First-principles data

We ran r2SCAN+rVV10 on a neutral Ge self-interstitial in ordered GeS₀.₃₇₅Se₀.₆₂₅ (space group P1, triclinic) (32-site supercell) and found that its largest shift of a host atom is 0.827 Å.
When Ir₈Pd(001) (space group I4/mmm, tetragonal) (film thickness 7.7 Å) is calculated with DFT-r2SCAN, the surface energy is 2.97 J/m2.
When a neutral As self-interstitial in InGa₆AsSb₆ (space group P1, triclinic) (42-site supercell) is calculated with DFT-HSE06, the calculated widest gap near the Fermi level is 0.348 eV and the calculated gap between filled and empty levels is 0.000 eV.
We ran rev-vdW-DF2 on Sr₃RhC₃P₂N (space group Pm, monoclinic) and found that its calculated band gap is 0.22 eV.
When Ag substituting for Pd (13-fold site) in Pd2Bi (space group P-62m) (1 in 18) is calculated with DFT-HSE06, the substitution energy is 0.82 eV.
When a free-standing 2D crystal of Hf₂PSe₂ (space group R3̄m, rhombohedral) (3 ML) is calculated with rVV10 (remark: doubtful), the work function is 5.22 eV.
When Au at the Pd position (site 1 of 3) in La₂Pd₄As₃P (space group P4̄m2, tetragonal) (site fraction 1/16) is calculated with DFT-PBEsol, the substitution energy is 0.79 eV.
When Gd at the Cd position in wurtzite-stannite Cu₂CdSiS₄ (site fraction 1/4) is calculated with PBE0 (remark: doubtful), the net spin moment of the cell is 7.75 μB and the largest spin moment on one atom is 7.076 μB.
When Zn substituting for Mo in wolframite-type MgMoO4 (space group P2/c) (1 in 4) is calculated with DFT-r2SCAN, the lattice constant a is 4.662 Å, the lattice constant b is 5.769 Å, the lattice constant c is 4.983 Å, the mean distance from the doped site to its 4 nearest neighbours is 1.961 Å and the change in volume per atom is 2.330 %.
When 2H-vanadium(IV) sulfide is calculated with rev-vdW-DF2, the net magnetic moment is 0.25 μB/atom.
When Ba substituting for Sr (site 1 of 2) in Sr2Bi2O7 (space group Imma) (1 in 8) is calculated with DFT-r2SCAN, the lattice constant a is 7.845 Å, the lattice constant b is 10.83 Å, the lattice constant c is 7.935 Å, the mean distance from the doped site to its 8 nearest neighbours is 2.746 Å and the change in volume per atom is 1.135 %.
When Au₈Ag₃ (space group C2/m, monoclinic) is calculated with DFT-PBEsol, the lowest optical phonon at the zone centre (negative if imaginary) is 41.65 cm⁻¹.